Computed values

Formula  Space group  System  Theory  Remark  Result
CaBi<sub>2</sub>RuO<sub>6</sub>  No. 146  neutral vacant Bi site (Va<sub>Bi</sub>) (site 1 of 2), pure-element reservoirs, 30-atom supercell  DFT-r2SCAN  -  defect formation energy 1.19 eV
Cu2HgSiSe2Te2  Fmm2  -  DFT-PBEsol  -  lowest optical phonon at the zone centre (negative if imaginary) 26.96 cm⁻¹
NiAs-type CoSb  No. 194  Sn replacing Sb (Sn<sub>Sb</sub>), 1 out of 16  DFT-HSE06  -  density of states within about 0.4 eV of the Fermi level 0.459 states/eV per atom
IrNi<sub>6</sub>Cu  No. 123  Mn replacing Ir (Mn<sub>Ir</sub>), 1 out of 4  r²SCAN+rVV10  -  density of states within about 0.4 eV of the Fermi level 0.963 states/eV per atom; spin polarisation near the Fermi level -51.63 %; net spin moment of the cell 22.95 μB; largest spin moment on one atom 3.712 μB
In<sub>2</sub>TeSe  No. 186  sheet, layer number N = 1  HSE06+D3  -  cleavage energy 0.18 J/m2
PtAg<sub>5</sub>  -  (10-10) film, ~13 Å slab cut parallel to {11-20} of the hexagonal parent structure, with Hg occupying the outermost Ag sites  BLYP  -  density of states within about 0.2 eV of the Fermi level 0.278 states/eV per atom
SrSn2Te3  Immm  -  BEEF-vdW  -  mean electron mass 0.14 m_e
ScHfCuGa (110)  No. 216  4.6 Å thin film  DFT-HSE06  -  largest spin moment on one atom 0.343 μB
ZrSi2O6  C2/c  (001) surface, 7.6 Å film  DFT-HSE06  -  computed smallest direct gap 5.309 eV
In<sub>3</sub>Al<sub>3</sub>As<sub>4</sub>Sb<sub>2</sub>  No. 8  neutral interstitial Sb (Sb<sub>i</sub>), pure-element reservoirs, 36-atom supercell  PET-OMAD-S (machine-learned potential)  -  defect formation energy 2.62 eV
Mg<sub>3</sub>WN<sub>4</sub>  No. 31  vanadium replacing W, 1 out of 4  DFT-HSE06  doubtful: it includes the strain energy of another functional's geometry  substitution energy 1.37 eV
Ti4SiBi2  -  (101) film, about 9 Å thick (on the ordered crystal's own axes), with Hf for the outermost Ti  DFT-PBEsol  -  work function 3.70 eV